GdCoC (space group No. 131) by r²SCAN => magnetization M 0.00 μB per atom
Cu2NiF5 (space group No. 63) by r²SCAN => magnetization M 0.00 μB per atom